Calculated properties

compound  space group  case  functional  remark  result
Al2LiAsS2  Cmc21  -  r2SCAN  -  K0 53 GPa
MgCdSn2P4  I-4  -  HSEsol  -  formation energy per atom -0.3 eV/atom
indium molybdenum oxide In2MoO6  P42/mnm  -  G0W0 with spin-orbit coupling  -  calculated electronic band gap 2.4 eV
zinc aluminum sulfide ZnAl2S4  Fd-3m  -  HSE06  -  calculated smallest valence-to-conduction band separation at the same k-point 3.47 eV
calcium vanadium oxide Ca3V17O20  C2/m  -  r2SCAN+U  -  atomic volume 11 Å3/atom
Hf2ZrN4  Cmcm  -  r2SCAN  -  K0 246 GPa
LiSc2I2Br  I4/mmm  -  r2SCAN+rVV10  -  crystal density 4.54 g/cm^3; energy above the convex hull of competing phases 102 meV/atom; cohesion energy 3.54 eV/atom
intermetallic Co3BeAl2  P-3m1  (01-11)-oriented surface, ISPIN = 1  r2SCAN  -  E_surf 3.1 J m⁻²
Mg10In2O13  P-1  no spin  r2SCAN  -  calculated electronic band gap 4.1 eV
Ir2Pt2Cu  R-3m  -  r2SCAN  -  crystal density 19.62 g/cm^3; energy above the convex hull of competing phases 37 meV/atom; cohesion energy 5.93 eV/atom; density of states at the Fermi level 0.91 per eV per atom
AlGeSe  R-3m  -  r2SCAN+rVV10  -  calculated electronic band gap 0.4 eV
CsGaSi3P4  P21/m  -  vdW-DF-cx  -  atomic volume 25 Å3/atom
Zr8Rh7Bi8  F-43m  neutral Zr vacancy, Zr-rich  r2SCAN  -  formation energy E_f 0.3 eV
intermetallic Zr2RuPd2Bi2  I4/mmm  (001)-oriented surface  r2SCAN  -  WF 4.2 eV
niobium molybdenum oxide Nb2MoO8  P1  -  r2SCAN  -  atomic volume 14 Å3/atom
Cu2MgSiSe4  I-42m  -  PBEsol  -  K0 68 GPa
Hf2MnHg2  I4/mmm  -  r2SCAN  -  K0 103 GPa
ordered Ga0.5Al0.5IrTe4  Cm  -  r2SCAN+D4  -  atomic volume 29 Å3/atom
Ni5AlP  P4/mmm  (001) surface, no spin  LDA  -  WF 5.5 eV
AlNi8Co12Mg2B6  F-43m  -  r2SCAN  -  max. atomic moment 1.53 μB; Js 0.74 T; Fermi-level spin polarization magnitude 43 %; energy of the lowest non-ferromagnetic order relative to the ferromagnetic state 39 meV per magnetic atom
zinc tantalum molybdenum nitride Zn2Ta2Mo3N8  Cmcm  -  r2SCAN  -  crystal density 9.53 g/cm^3; cohesion energy 5.67 eV/atom
ZnBeS2  Pna21  -  r2SCAN  -  crystal density 3.42 g/cm^3; energy above the convex hull of competing phases 14 meV/atom; cohesion energy 3.88 eV/atom
bismuth titanium oxide Bi4Ti3O12  I-43d  -  r2SCAN  -  calculated smallest valence-to-conduction band separation at the same k-point 4.26 eV
tantalum ruthenium antimonide TaRuSb  F-43m  -  r2SCAN+rVV10  -  atomic volume 19 Å3/atom
ordered W1.5Mo1.5Te4  R3  (01-12)-oriented surface  r2SCAN+rVV10  -  E_surf 0.6 J m⁻²
K15N16O16ClF32  P1  -  r2SCANh  -  atomic volume 16 Å3/atom
Cu2BaGeSe4  P3121  As replacing Se (AsSe)  r2SCAN  -  acceptor-related photoluminescence bandwidth (room temperature) 0.20 eV
cobalt platinum silicide Co3Pt4Si  Cmmm  -  r2SCAN  the magnetic order is undecided  max. atomic moment 2.10 μB; Js 0.66 T; Fermi-level spin polarization magnitude 45 %; energy of the lowest non-ferromagnetic order relative to the ferromagnetic state 3 meV per magnetic atom
SrRb3IO6  C2/m  -  r2SCAN  -  calculated smallest valence-to-conduction band separation at the same k-point 2.50 eV
ZnCd4HgTe2Se4  C2  -  r2SCAN+rVV10  -  K0 51 GPa
Sr2SF2  P-3m1  -  r2SCAN+rVV10  -  K0 64 GPa
actinium vanadium oxide Ac3VO7  P63  -  r2SCAN  -  K0 99 GPa